Formula & Space group & Theory & Remark & Result \\
\hline
C$_2$I$_4$O$_2$Pt$_2$ & C2/c, #15 & HSE06+D3 & - & shortest C–neighbor distance in the first coordination shell 1.138 Å; maximum first-shell bond length around carbon 1.138 Å \\
Si$_2$CO$_6$ & C2, #5 & DFT (PBEsol) & - & shortest C–neighbor distance in the first coordination shell 1.388 Å; maximum first-shell bond length around carbon 1.390 Å \\
Ru2Nb2C3 & C2/m & r2SCAN meta-GGA & - & shortest C–neighbor distance in the first coordination shell 2.047 Å; maximum first-shell bond length around carbon 2.252 Å \\
ScHf2VC4 & P2/m & r2SCAN meta-GGA & - & shortest C–neighbor distance in the first coordination shell 2.173 Å; maximum first-shell bond length around carbon 2.325 Å \\
BaCF & C2/m, #12 & HSE06 hybrid DFT & - & shortest C–neighbor distance in the first coordination shell 1.252 Å; maximum first-shell bond length around carbon 1.252 Å \\
C$_6$FI$_2$N$_3$O$_6$ & C2, #5 & HSE06+D3 & doubtful: two programs disagree under rVV10 & shortest C–neighbor distance in the first coordination shell 1.315 Å \\
C$_{22}$H$_{14}$N$_2$ & P2$_1$/c, #14 & r²SCAN+D3(BJ) & - & shortest C–neighbor distance in the first coordination shell 1.078 Å; maximum first-shell bond length around carbon 1.446 Å \\
Ba5YC6 & C2/m & DFT (PBEsol) & - & shortest C–neighbor distance in the first coordination shell 2.359 Å; maximum first-shell bond length around carbon 2.447 Å \\
C$_4$HClN$_2$S$_2$ & P2$_1$/c, #14 & r²SCAN+D3(BJ) & - & shortest C–neighbor distance in the first coordination shell 1.083 Å; maximum first-shell bond length around carbon 1.448 Å \\
Pb$_5$Si$_4$C$_3$ & Pm, #6 & r2SCAN meta-GGA & - & shortest C–neighbor distance in the first coordination shell 1.350 Å; maximum first-shell bond length around carbon 1.803 Å \\
C$_{26}$H$_{16}$O$_2$ & P2$_1$/c, #14 & r²SCAN+D3(BJ) & - & shortest C–neighbor distance in the first coordination shell 1.077 Å; maximum first-shell bond length around carbon 1.445 Å \\
C$_{12}$H$_{14}$N$_4$O$_2$ & P2$_1$/c, #14 & HSE06+D3 & - & shortest C–neighbor distance in the first coordination shell 1.077 Å; maximum first-shell bond length around carbon 1.447 Å \\